Computed values

- ordered Hg0.125Cd0.875S0.75Se0.25 (P3m1): SOGGA11-X onset of strong absorption (10 per μm) 3.919 eV, reflectance at 589 nm 14.29 %, refractive index at 589 nm 2.216, extinction coefficient at 589 nm 0.000, refractive index at 193 nm 2.587, extinction coefficient at 193 nm 0.892
- C10H6Cl2AgI4N2 (P-1): rVV10 volume 17.7 Å³ per atom
- K6AsBi (P-6m2), +1% biaxial strain in the (10-10) plane: SCAN+rVV10 energy relative to the unstrained cell 0.589 meV/atom, mean in-plane stress, positive in tension 0.259 GPa
- Mn2Al2Si (P-3m1): DFT (PBEsol) net magnetic moment 0.66 μB per atom
- C28H26N4S4 (P-1), at 3 GPa: rVV10 (remark: doubtful: the cell isn't fully relaxed) lowest optical phonon at the zone centre (negative if imaginary) 48.02 cm⁻¹
- CdMnSe2 (Cm), biaxial ε∥ = +1.6%, (001) plane: mBJ mean electron effective mass 0.26 electron masses
- Al3B2P5 (I-4m2), lattice parameters set to Al3B2As5 values: SCAN hole mass (harmonic mean over directions) 0.367 m_e
- NbPt5Pd2 (I4/mmm): LAK density of states within about 0.2 eV of the Fermi level 0.879 states/eV per atom
- SiH4 (silane) (C2/c), pressurized to 8 GPa: HSE06+D3 theoretical smallest direct gap 6.202 eV, median energy of the optical transitions 9.411 eV
- W2Co3Al (P4/mmm): DFT (PBEsol) (remark: without LO-TO splitting) highest zone-center phonon frequency 371 cm⁻¹
- ordered Ba1.5Sr0.5SnO4 (Amm2): hybrid DFT (HSE06) volume 16.0 Å³ per atom
- ordered Mg0.5Hg0.5S0.75Te0.25 (Pmmm): hybrid DFT (HSE06) (remark: doubtful: it includes the strain energy of another functional's geometry) formation energy -0.63 eV per atom
- Zr3NbAl2C2 (P-3m1), P-3m1 order with 17% unlike pairs: MS0 (remark: doubtful: it includes the strain energy of another functional's geometry) energy relative to the P3m1 order -0.048 meV/atom
- ordered BeZnS0.5Te1.5 (Pmm2): DFT (PBEsol) onset of strong absorption (10 per μm) 2.800 eV, reflectance at 589 nm 28.35 %, refractive index at 589 nm 3.275, extinction coefficient at 589 nm 0.080, refractive index at 193 nm 1.648, extinction coefficient at 193 nm 2.678
- YCu2BiO2Se2 (Cmm2), pressurized to 15 GPa: DFT (r2SCAN) lattice constant a 5.359 Å, lattice constant b 16.04 Å, lattice constant c 8.272 Å, density 8.619 g/cm³, mean distance to the nearest neighbour 2.321 Å, shortest distance from Y to its first shell of neighbours 2.223 Å
- Hf6ScGaN (P3m1): HISS density of states within about 0.2 eV of the Fermi level 0.529 states/eV per atom